Computed values

PBEsol predicts that MoNb2Al in P4/mmm (remark: without LO-TO splitting) has a maximum zone-center phonon frequency (no LO-TO splitting) of 303 cm^-1.
SOGGA gives AlPtCoRu in F-43m (remark: without LO-TO splitting) a maximum zone-center phonon frequency (no LO-TO splitting) of 292 cm^-1.
PBEsol gives HgZnSSe in P3m1 (-1.5% (10-10) biaxial strain) (remark: without LO-TO splitting) a maximum zone-center phonon frequency (no LO-TO splitting) of 305 cm^-1.
MACE-MPA-0 (machine-learned potential) predicts that GaIn5As3Sb3 in P3m1 (remark: without LO-TO splitting) has a maximum zone-center phonon frequency (no LO-TO splitting) of 218 cm^-1.